First-principles data

- ordered Hf0.5Zr0.5N in #123, (001) plane strained biaxially by +3%, remaining dimensions unchanged: GGA-PBEsol mean distance to the nearest neighbour 2.265 Å, shortest distance from N to its first shell of neighbours 2.265 Å, longest distance from N to its first shell of neighbours 2.330 Å
- AgNa5F6 in #10, uniaxial ε_[100] = +2.4%, ε_⊥ = 0: GGA-PBE mean distance to the nearest neighbour 2.365 Å, shortest distance from Ag to its first shell of neighbours 2.467 Å, longest distance from Ag to its first shell of neighbours 2.519 Å